Simulation summary

HSE06+D3 predicts that tetragonal CoZr2 [I4/mcm, no. 140] (remark: in its own antiferromagnetic order) has a net magnetic moment μ of 0.00 μB/atom. r2SCAN-L gives monoclinic cadmium tetraphosphide (CdP4) [P2_1/c, no. 14] a computed lowest direct bandgap of 0.75 eV. As measured, CdP4 (P21/c) has a band gap of 1.0 eV (monoclinic).